Simulation summary

According to PBEsol ΔSCF on r2SCAN+rVV10 geometries, a surface O atom (bonded to 3 Ti; level with the surface's top heavy atom; one of 12 alike) of TiN(111), with a full layer of O in the places of the next N (remark: its lab check passed, but had no case like this; an idealized termination) has an O 1s core-level binding energy (CLBE, Fermi-level reference, aligned to one measured peak) of 530.07 eV.